ScSiSe3 [P-31m], on the lattice of ScSiTe3 by DD-PBE0 => calculated min. direct gap 2.415 eV
monoclinic PbAl2O4 (lead aluminum oxide) [P21/m, monoclinic] by LDA => calculated min. direct gap 2.732 eV